Simulation summary

compound	symmetry	case	theory	result
GaBAs₂	P4̄m2	under 6 GPa	PET-OMAD-S+D3(BJ) (machine-learned potential)	average κL at 300 K 59.07 W m-1 K-1; 300 K lattice thermal conductivity (LTC) transverse to the c axis 65.59 W m-1 K-1; c-axis phonon thermal conductivity κph at T = 300 K 46.04 W m-1 K-1; directionally averaged lattice thermal conductivity at 300 K without isotope scattering 61.34 W m-1 K-1
Ta₃IrNi₂	P4/mmm	-	DFT-PBEsol	density of states N(E) averaged over approximately EF ± 0.4 eV 0.898 states/eV per atom; largest normal-mode wavenumber at the simulation cell's Brillouin-zone center 215.8 cm^-1